First-principles data

[DFT-HSE06] Sc-substituted wurtzite AlN (50% of all cation sites) with substitution limited to every second c-plane cation layer, Al24Sc24N48 supercell, zero stress (remark: this method missed its lab check): theoretical bandgap (counting any defect levels) = 4.54 eV
[r2SCAN + SOC + Boltzmann transport with a constant mean free path] CsCl-type LiAg in Pm-3m, no. 221, r²SCAN geometry (remark: the same calculation in r2SCAN missed its lab check): initial slope dρ_H/dB of the ordinary Hall resistivity at 295 K (negative if electron-like) = -1.19 ×10⁻¹⁰ m³/C